hybrid DFT (HSE06) run on rhombohedral B3H3O14Zn8 (R32) finished: calculated E_g = 4.42 eV
DFT (r2SCAN) run on Eu3PaO6 (R-3) finished: calculated E_g = 0.00 eV
hybrid DFT (HSE06) run on Ac4Cu3GaO12 (Im-3m) finished: calculated E_g = 1.02 eV
r2SCAN+U run on orthorhombic K3O7Si2V (Cmcm) finished: calculated E_g = 1.46 eV
DFT (r2SCAN) run on tetragonal MoRh9Ti2 (P4/mmm) finished: calculated E_g = 0.00 eV
hybrid DFT (HSE06) run on monoclinic Au7GaZn2 (C2/c) finished: calculated E_g = 0.00 eV
r2SCAN+rVV10 run on monoclinic C7H3AgN2O6 (P2_1/c) finished: calculated E_g = 1.16 eV
DFT (r2SCAN) run on monoclinic In2LaNi2 (C2/m) finished: calculated E_g = 0.00 eV
hybrid DFT (HSE06) run on monoclinic CaO4PTl (P2_1/m) finished: calculated E_g = 5.42 eV
hybrid DFT (HSE06) run on Ba(AsF6)2 (P-1) finished: calculated E_g = 8.02 eV
hybrid DFT (HSE06) run on Nb2Se3S (P-6m2) finished: calculated E_g = 0.00 eV
hybrid DFT (HSE06) run on trigonal As2Fr3LaO8 (P-3m1) finished: calculated E_g = 5.50 eV